At the HSE level, a (0 1 0)-oriented surface of Ti3C2N in Immm, No. 71 (10.6 Å film) (remark: doubtful: it includes the strain energy of another functional's geometry) shows a surface energy of 1.62 J/m².
According to GGA-PBEsol, a Bi_Ti center in magnesium dititanate in C2/c, No. 15 (1 in 12) has a theoretical gap between filled and empty levels of 0.168 eV.
According to GGA-PBEsol, a Sb_Mg center in cubic magnesium peroxide (1 in 16) has a net spin moment of the cell of 1 μB and a largest spin moment on one atom of 0.063 μB.
At the HSE level, Nb6IrSn in Pm-3 shows a density of states within about 0.4 eV of the Fermi level of 0.767 states/eV per atom.
At the SevenNet-0+D3(BJ) (machine-learned potential) level, a neutral Cd_Zn center (site 1 of 2) in CdHg3Zn2S6 in Cm, No. 8 (36-atom cell, from the pure elements) shows a defect formation energy of 0.19 eV.
At the HSE level, a Br_I center in a sheet of La2GeI2 (1 in 14) (remark: doubtful: it includes the strain energy of another functional's geometry) shows a substitution energy of -0.53 eV.
At the HSE level, a sheet of Zr3TiS8 shows an ionization potential of 6.96 eV.
At the HSE level, Ca4CoNi3O4 in Fmmm, No. 69 (remark: doubtful: it includes the strain energy of another functional's geometry) shows an energy of formation of -1.53 eV per atom.